{"formula": "Zr2Ta2NbFe", "sg": "C2/m", "xc": "HSE06", "remark": "doubtful: it includes the strain energy of another functional's geometry", "energy relative to the composition-weighted average of Zr₂Nb₃Fe and Zr₂Ta₃Fe in their R3̄m forms [meV/atom]": 0.918}